DFT results

TASK gives a gold dopant on a silicon site (Au(Si)) in 3C-silicon carbide (substitution level 1/27) (remark: doubtful) a total spin magnetic moment of the cell of 0.185 Bohr magnetons and a maximum local spin moment of 0.032 Bohr magnetons.

r2SCAN+D3(BJ) gives Se substituting for Br in RhTe6Br3 (space group R-3c) (1 in 12) a total spin magnetic moment of the cell of 1 Bohr magnetons and a maximum local spin moment of 0.156 Bohr magnetons.

r²SCAN predicts that a nitrogen dopant on an oxygen site (N(O)) (site 1 of 4) in lanthanum chromate(V) (space group No. 14) (substitution level 1/16) has a total spin magnetic moment of the cell of 3 Bohr magnetons and a maximum local spin moment of 0.808 Bohr magnetons.

r²SCAN gives a zirconium dopant on a hafnium site (Zr(Hf)) in HfVCo₄ (space group No. 216) (substitution level 1/4) (remark: doubtful) a total spin magnetic moment of the cell of 28.56 Bohr magnetons.

r2SCAN-L gives Pb substituting for In in InPO4 (space group I41/amd) (1 in 8) a total spin magnetic moment of the cell of 1 Bohr magnetons and a maximum local spin moment of 0.390 Bohr magnetons.

GGA-PBEsol gives neutral copper in an interstitial position (Cuᵢ) in Ba₂SrB₂O₆ (space group No. 12) (periodic cell with 33 atoms) (remark: doubtful) a total spin magnetic moment of the cell of 0.333 Bohr magnetons and a maximum local spin moment of 0.013 Bohr magnetons.

r²SCAN gives a niobium dopant on a copper site (Nb(Cu)) (site 2 of 2) in kesterite-type Cu₂ZnGeTe₄ (substitution level 1/8) (remark: doubtful: the moment doesn't fit the electron count, so bands are partly filled on this k-mesh) a total spin magnetic moment of the cell of 0.965 Bohr magnetons and a maximum local spin moment of 0.962 Bohr magnetons.

vdW-DF-cx predicts that a neutral vacant tellurium site (Va(Te)) (site 3 of 4) in Mo₃VTe₈ (space group No. 187) (periodic cell with 36 atoms) (remark: doubtful: the moment doesn't fit the electron count, so bands are partly filled on this k-mesh) has a total spin magnetic moment of the cell of 4.626 Bohr magnetons and a maximum local spin moment of 0.917 Bohr magnetons.

GGA-PBEsol gives a neutral Rb interstitial in Rb4AuBr3 (space group Cmmm) (32-atom cell) a total spin magnetic moment of the cell of 1 Bohr magnetons and a maximum local spin moment of 0.038 Bohr magnetons.

GGA-PBEsol gives a neutral Cu vacancy in CuGaW2O8 (space group C2/c) (48-atom cell) a total spin magnetic moment of the cell of 1 Bohr magnetons and a maximum local spin moment of 0.277 Bohr magnetons.

HSE gives a silicon dopant on a zinc site (Si(Zn)) in B1 zinc(II) oxide (substitution level 1/16) (remark: doubtful: the k-mesh, or the interpolation on it, may be too coarse) a total spin magnetic moment of the cell of 0.250 Bohr magnetons and a maximum local spin moment of 0.010 Bohr magnetons.

GGA-PBEsol gives a gadolinium dopant on an yttrium site (Gd(Y)) in hexagonal yttria (space group No. 164) (substitution level 1/18) a total spin magnetic moment of the cell of 7 Bohr magnetons and a maximum local spin moment of 6.828 Bohr magnetons.

mBEEF gives a neutral vacant zinc site (Va(Zn)) in MgCdZnO₃ (space group No. 115) (periodic cell with 48 atoms) a total spin magnetic moment of the cell of 1.998 Bohr magnetons and a maximum local spin moment of 0.423 Bohr magnetons.

r²SCAN predicts that a sulfur dopant on an iodine site (S(I)) in Cs₃Au₂I (space group No. 123) (substitution level 1/4) (remark: doubtful: the moment doesn't fit the electron count, so bands are partly filled on this k-mesh) has a total spin magnetic moment of the cell of 0.870 Bohr magnetons and a maximum local spin moment of 0.422 Bohr magnetons.

vdW-DF2 gives a carbon dopant on a selenium site (C(Se)) (3-fold site) in laitakarite (Bi₄Se₃) (substitution level 1/12) (remark: doubtful) a total spin magnetic moment of the cell of 0.445 Bohr magnetons and a maximum local spin moment of 0.173 Bohr magnetons.

GGA-PBEsol gives a molybdenum dopant on a zinc site (Mo(Zn)) in stannite-type CZGS (substitution level 1/5) (remark: doubtful: the moment doesn't fit the electron count, so bands are partly filled on this k-mesh) a total spin magnetic moment of the cell of 1.274 Bohr magnetons and a maximum local spin moment of 0.624 Bohr magnetons.

optPBE-vdW predicts that a tin dopant on a tellurium site (Sn(Te)) in zinc-blende magnesium telluride (substitution level 1/27) has a total spin magnetic moment of the cell of 1.998 Bohr magnetons and a maximum local spin moment of 0.556 Bohr magnetons.

MS0 predicts that neutral hydrogen in an interstitial position (Hᵢ) in dolomite-type CaB₂SnO₆ (periodic cell with 40 atoms) has a total spin magnetic moment of the cell of 1 Bohr magnetons and a maximum local spin moment of 0.444 Bohr magnetons.

GGA-PBEsol gives Ta substituting for Ti in Ruddlesden-Popper Sr2TiO4 (space group I4/mmm) (1 in 9) (remark: doubtful) a total spin magnetic moment of the cell of 0.097 Bohr magnetons and a maximum local spin moment of 0.009 Bohr magnetons.

r²SCAN predicts that a beryllium dopant on a silicon site (Be(Si)) in zircon-type ZrSiO₄ (dopant: Be, 12.5%) has a total spin magnetic moment of the cell of 2 Bohr magnetons and a maximum local spin moment of 0.339 Bohr magnetons.

OFR2 gives Pt substituting for Ir (next to 12 Ir) in CrIr7 (space group Fm-3m) (1 in 28) (remark: doubtful) a total spin magnetic moment of the cell of 7.652 Bohr magnetons.

WC predicts that a cadmium dopant on an aluminum site (Cd(Al)) in τ-manganese aluminum (substitution level 1/16) (remark: doubtful) has a total spin magnetic moment of the cell of 39.63 Bohr magnetons.

GGA-PBEsol predicts that a palladium dopant on a boron site (Pd(B)) in low-pressure magnesium boron nitride (substitution level 1/8) has a total spin magnetic moment of the cell of 1 Bohr magnetons and a maximum local spin moment of 0.410 Bohr magnetons.

r²SCAN gives a cadmium dopant on a gallium site (Cd(Ga)) (4-fold site) in ordered Mg₀.₅Zn₀.₅Ga₂O₄ (space group No. 12) (substitution level 1/8) a total spin magnetic moment of the cell of 1 Bohr magnetons and a maximum local spin moment of 0.257 Bohr magnetons.

rVV10 predicts that Si substituting for Sb (site 1 of 2) in Sb2S3 (space group P21/c) (1 in 16) has a total spin magnetic moment of the cell of 1 Bohr magnetons and a maximum local spin moment of 0.222 Bohr magnetons.

r²SCAN predicts that a tellurium dopant on an iodine site (Te(I)) (site 1 of 2) in NaTl₂BiI₆ (space group No. 146) (substitution level 1/18) has a total spin magnetic moment of the cell of 1 Bohr magnetons and a maximum local spin moment of 0.435 Bohr magnetons.

r²SCAN gives a lutetium dopant on a gadolinium site (Lu(Gd)) in M'-type gadolinium tantalate (substitution level 1/4) a total spin magnetic moment of the cell of 21 Bohr magnetons and a maximum local spin moment of 6.926 Bohr magnetons.

PBEsol+SOC gives a cadmium dopant on an iron site (Cd(Fe)) in La₂FeAlO₆ (space group No. 87) (substitution level 1/4) (remark: not the ground state) a total spin magnetic moment of the cell of 11.96 Bohr magnetons, a maximum local spin moment of 3.923 Bohr magnetons and a maximum on-site orbital magnetic moment (absolute value) of 0.022 Bohr magnetons.

AM05 gives Rb9BaCu2Sb4 (space group P1) (far pair) (remark: doubtful: the moment doesn't fit the electron count, so bands are partly filled on this k-mesh) a total spin magnetic moment of the cell of 1.751 Bohr magnetons and a maximum local spin moment of 0.036 Bohr magnetons.

r2SCAN+D3(BJ) predicts that a neutral Ti vacancy (site 3 of 3) in H2Ti6O13 (space group C2/m) (42-atom cell) has a total spin magnetic moment of the cell of 2 Bohr magnetons and a maximum local spin moment of 0.693 Bohr magnetons.

r2SCAN+rVV10 gives a gold dopant on a nickel site (Au(Ni)) in Rb₂Co₂NiS₄ (space group No. 69) (substitution level 1/4) a total spin magnetic moment of the cell of 9 Bohr magnetons and a maximum local spin moment of 1.093 Bohr magnetons.

r2SCAN+rVV10 predicts that a lithium dopant on a gallium site (Li(Ga)) in alpha-gallium(III) oxide (space group No. 167) (substitution level 1/16) has a total spin magnetic moment of the cell of 2 Bohr magnetons and a maximum local spin moment of 0.290 Bohr magnetons.